r2SCAN+D3(BJ) run on In6Ga2Te5SeS2 (Cm, #8) (remark: doubtful: it includes the strain energy of another functional's geometry) finished: excess enthalpy over a mechanical mixture of R3m In3GaSe3S and R3m In3GaTe3S = 15.15 meV/atom